{"compound": "low-density a-InGaZnO₄ model with ρ = 4.75 g·cm⁻³", "system": "Zn atom (bonded to 4 O at 1.89 to 2.48 Å), defect-free, quenched sample 6", "method": "r²SCAN with semicore states", "remark": "such values missed their lab check; a learned potential made the glass", "C_Q (e²qQ/h) of ⁶⁷Zn [MHz]": 43.7}
{"compound": "In-Ga-Zn oxide (amorphous, 2:1:2 metal atomic ratio)", "system": "Zn atom (neighbours O at 1.91, 1.92, 1.95 and 1.98 Å; nearest metal Zn at 2.81 Å; 2.4 Å from the defect) at interstitial H (charge +1; as a hydroxyl; nearest metals Zn at 2.4 Å, In at 2.5 Å, Ga at 2.5 Å, Ga at 2.5 Å and Zn at 2.6 Å)", "method": "HSE06 on r²SCAN geometries", "remark": "such values missed their lab check; a learned potential made the glass", "C_Q (e²qQ/h) of ⁶⁷Zn [MHz]": 17.4, "asymmetry parameter η of the electric field gradient tensor": 0.89}
{"compound": "amorphous Ga-Zn oxide (Ga:Zn = 1:1)", "system": "Zn atom (neighbours O at 1.97, 2.01 and 2.11 Å; H at 1.66 Å; nearest metal Zn at 2.64 Å; 1.66 Å from the defect) at interstitial H (charge -1; as H on metal; nearest metals Zn at 1.7 Å, Zn at 1.9 Å, Zn at 2.3 Å, Zn at 2.8 Å and Zn at 3.0 Å)", "method": "HSE06 on r²SCAN geometries", "remark": "such values missed their lab check; a learned potential made the glass; usually not the lowest form at this charge; includes a lasting rearrangement of the glass", "C_Q (e²qQ/h) of ⁶⁷Zn [MHz]": 33.9, "asymmetry parameter η of the electric field gradient tensor": 0.58}
{"compound": "In-Ga-Zn oxide (amorphous, 1:1:2 metal atomic ratio)", "system": "Zn atom (bonded to 4 O; 3.90 Å from the defect) at an O vacancy holding two H (charge +2; as one H on metal and a hydroxyl; the missing O was bonded to 1 In, 1 Ga and 2 Zn; nearest metals In at 2.0 Å, Zn at 2.2 Å, Zn at 2.4 Å, Ga at 2.6 Å and Zn at 3.5 Å)", "method": "HSE06 on r²SCAN geometries", "remark": "such values missed their lab check; a learned potential made the glass; includes a lasting rearrangement of the glass", "C_Q (e²qQ/h) of ⁶⁷Zn [MHz]": 11.3}